Computed values

crystal & symmetry & theory & shear modulus [GPa] & Young's modulus E [GPa] \\
\hline
Sc5N4F & I4/m & DFT (r2SCAN) & 134 & 322 \\
lutetium oxyfluoride & F-43m & DFT (r2SCAN) & 78 & 204 \\
Re$_{4}$CaSi$_{2}$ & Cmmm & DFT (r2SCAN) & 91 & 228 \\
RhRu$_{4}$FeSc$_{4}$ & P4/m & DFT (r2SCAN) & 76 & 196 \\